{"formula": "VTa₂C₃", "sg": "I4/mmm", "case": "scandium atom occupying a tantalum lattice site, doped with 25% scandium", "xc": "DFT (LDA)", "DOS within ~0.4 eV of EF [states/eV per atom]": 0.433}
{"formula": "GaInPSb", "sg": "P3m1", "xc": "DFT (r2SCAN)", "DOS within ~0.2 eV of EF [states/eV per atom]": 0.132}
{"formula": "NiCuS₂", "sg": "P3m1", "case": "zinc atom occupying a nickel lattice site (site 3 of 3), 1/9 substitution", "xc": "DFT (r2SCAN)", "DOS within ~0.4 eV of EF [states/eV per atom]": 0.451}
{"formula": "wurtzite InAs (101̄0) surface", "case": "18.7 Å thick layer", "xc": "PBE0+D3(BJ)", "CBM depth below vacuum [eV]": 3.96, "lab value": "InAs (F-43m): electron affinity 4.9 eV (300 K)"}
{"formula": "Th₃Na", "sg": "Pm3̄m", "xc": "PET-MAD-S 1.6 (machine-learned potential)", "volume [A^3/atom]": 31.2}
{"formula": "Ge₃Si₃N₈", "sg": "R3", "case": "neutral interstitial oxygen atom, 28-site supercell", "xc": "DFT (PBE)", "maximum host-atom displacement [Å]": 0.549}
{"formula": "CuPt-ordered Ga₂PAs (112̄0) surface", "case": "3.9 Å thick layer", "xc": "HSE06@PBE", "calculated direct band gap [eV]": 2.632, "lab value": "GaP0.5As0.5 (alloy, F-43m): smallest direct gap 2.04 eV (polycrystal, 1e+17 carriers per cm³, 300 K, electroreflectance)"}
{"formula": "NbWS4", "sg": "P-6m2", "case": "Br substituting for S (next to 3 W), 1 in 16", "xc": "PBE+D3(BJ)", "cell parameter a [Å]": 3.227, "lattice parameter c [Å]": 11.93, "avg. dopant–NN distance (3 neighbors) [Å]": 2.601, "ΔV_atom/V_atom [%]": -0.285}
{"formula": "Pt₅NiFeMn", "sg": "Immm", "xc": "PET-OMat-S (machine-learned potential)", "G_VRH [GPa]": 90.05, "VRH Young's modulus [GPa]": 229.7, "maximum phonon frequency at Γ (simulation cell) [1/cm]": 224.4, "ΔE_mix vs. Fm3̄m MnFeNi₆ and Fm3̄m MnFePt₆ [meV atom⁻¹]": -14.96, "VRH Poisson's ratio": 0.275, "vL (polycrystal) [km/s]": 4.203}
{"formula": "Cu₂LiNaO₄", "sg": "P1̄", "xc": "SevenNet-l3i5 (machine-learned potential)", "formation energy per atom [eV per atom]": -1.03}
{"formula": "Ga₂Li₂Se₃S (0 1 0) surface", "sg": "Cm", "case": "9.8 Å thick layer", "xc": "DFT (PBEsol)", "surface energy per unit area [J/m²]": 0.22}
{"formula": "In6SbAs2P3", "sg": "P31m", "xc": "DFT (r2SCAN)", "calculated band gap [eV]": 0.27}